First-principles data

With HSE, we obtain for Rb3LuI6 (space group P21/c, no. 14) a calculated band gap of 4.84 eV.

With r²SCAN, we obtain for Ca2NBr (space group R-3m) a calculated least direct gap of 2.80 eV.

With r²SCAN, we obtain for ThAuSi (11-22) (space group P-6m2, no. 187) a surface energy of 1.40 J/m².

With our DFT code (PBE), we obtain for TiC metal gate on 2.9 nm HfO2 over a 0.4 nm SiO2 interfacial layer (3 N incorporated in the O plane, 3 Al and 1 Ga in the contact plane) a threshold voltage of 0.604 V, a log10 of the gate leakage of -9.15 A/cm², a channel charge of 1.43 10¹²/cm², an effective work function of 4.81 eV and a work of separation of 5.71 J/m².

With our DFT code (PBEsol), we obtain for Si: silicon with 2 B and 1 Pt added, and 1 Si removed, in charge state −2, structure c9a906 an energy from the start of -1.35 eV.

Calculations on the (001) surface of CsPt4Zn2 (space group P4/mmm) with GGA-PBE yield a surface energy of 0.22 J/m².

With our DFT code (r2SCAN), we obtain for AlSb, doped with 10^17.9 cm⁻³ Si, grown at 900 °C with anion share 0.5 a log10 of the holes per cm³ of 17.82, an acceptor level of 0.0297 eV and a supersaturation of -0.537 eV.

With band alignment in G0W0 (on r2SCAN's bands), we obtain for Be2PoTe (10-10) (space group P3m1, no. 156) an ionisation energy by G0W0 of 5.78 eV and an electron affinity by G0W0 at the most stable face of 2.78 eV.

Calculations on MoSe2:Nb ([Nb] = 10^18 cm⁻³, growth temperature 900 °C, anion share 1) with VASP (PBEsol with hybrid band edges) yield a log10 of the holes per cm³ of 17.32, an acceptor level of 0.147 eV, a log10 of the solubility per cm³ of 20.33 and a supersaturation of -0.931 eV.

Calculations on InSnF3 (space group R3c) with optB86b-vdW yield a volume of 19.6 Å³ per atom.

With r2SCAN+rVV10, we obtain for the (110) surface of Ba3BiN (space group Pm-3m) (another cut) a surface energy of 1.01 J/m².

Calculations on BaYSi4N7 (space group P63mc, no. 186) with r²SCAN yield a net magnetic moment of 0.00 μB per atom.

Calculations on LiLu2Ru (100) (space group Fm-3m, no. 225) (different surface termination) with r²SCAN yield a surface energy of 1.45 J/m².

Calculations on Rb3BS3 (space group P21/c, no. 14) with r2SCAN+rVV10 yield a density of 2.97 g/cm³, an energy above competing phases of -126 meV/atom and a cohesive energy of 3.81 eV/atom.

With r²SCAN, we obtain for KBiO3 (space group R-3) a calculated band gap of 1.78 eV. As measured, KBiO3 (phase not stated) has a band gap of 2.04 eV.

Calculations on RaPd2P2 (001) (space group P4/mmm, no. 123) with r²SCAN yield a surface energy of 0.69 J/m².

Calculations on the (110) surface of Heusler Cu2ZrAl (space group Fm-3m) with GGA-PBE yield a work function of 4.35 eV.

With r²SCAN, we obtain for NaCl-type silver fluoride a calculated band gap of 0.00 eV. Experimentally, it has a band gap of 2.8 eV.

Calculations on BP:Be ([Be] = 10^19.05 cm⁻³, growth temperature 1100 °C, anion share 1) with VASP (PBEsol) yield a log10 of the holes per cm³ of 18.97, a log10 of the compensating charge per cm³ of 15.46, a log10 of the solubility per cm³ of 18.76 and a supersaturation of 0.112 eV.

Calculations on CsRb2KF4 (space group P4/mmm, no. 123) with BEEF-vdW yield a calculated band gap of 5.09 eV.

With r²SCAN, we obtain for K2Zr11NbTe8 (space group Pmma, no. 51) a volume of 28.7 Å³ per atom.

With VASP (PBEsol with hybrid band edges), we obtain for CuBr, doped with 10^16 cm⁻³ Li, grown at 350 °C with anion share 0.7 a log10 of the holes per cm³ of 16.05, an acceptor level of 0.238 eV, a log10 of the compensating charge per cm³ of 20.02 and a supersaturation of -0.751 eV.

Calculations on ScNb4 (001) (space group P4/nmm, no. 129) with GGA-PBE yield a work function of 2.86 eV.

Calculations on ScSeS (011) (space group Immm, no. 71) with GGA-PBE yield a work function of 5.26 eV.

Calculations on Er2Ru2Sn (space group Cmmm, no. 65) with r²SCAN yield a density of 9.87 g/cm³, an energy above competing phases of 87 meV/atom and a states at Fermi level of 0.58 per eV per atom.

With VASP (PBEsol, Makov-Payne), we obtain for fourfold vacancy beside Sr in polar HfO2 at Δμ(O) = −4.5 eV a depth of the first electron of 1.27 eV, an optical depth of the first electron of 2.41 eV and a correlation energy U of 0.336 eV.

With GW (G0W0 from r2SCAN), we obtain for scandium aluminate perovskite (space group Pnma, no. 62) a calculated band gap of 7.68 eV.

With r²SCAN, we obtain for Ra2LaTaO6 (space group I4/m, no. 87) a net magnetic moment of 0.00 μB per atom.

Calculations on tetragonal cesium azide (001) with r2SCAN+rVV10 yield a surface energy of 0.33 J/m².

Calculations on Ag(100)|NiO|NiO|NiO at +0.6% strain with PBE+U yield a work function of 3.63 eV, an ordering energy of 71.1 meV, a film's stress of -0.665 N/m and a work of separation of 0.482 J/m².

Calculations on the (0001) surface of SrMo2N3 (space group P-6m2) with r2SCAN+rVV10 yield a work function of 3.42 eV.

With VASP (mBJ), we obtain for 20 µm of 2H-SiC, doped to 2e15 cm⁻³ a breakdown voltage of 2570 V and a holes' ionisation threshold of 4.67 eV.